DFT results

Compound & Space group & System & Theory & Result \\
\hline
NbCoCu & Imma & +1.6% biaxial strain in the (001) plane, other dimensions held & DFT (LDA) & N(E) within ~0.2 eV of EF 1.360 states/eV per atom; maximum atom-resolved spin moment 0.001 Bohr magnetons \\
Ti2AgIn & P4mm & +2% uniaxial strain along [100] & DFT (LDA) & N(E) within ~0.2 eV of EF 0.886 states/eV per atom; ⟨vF⟩ 2.877 10⁵ m/s; energy difference ΔE with respect to the unstrained lattice -3.367 meV atom⁻¹; uniaxial stress (tension positive) -1.823 GPa \\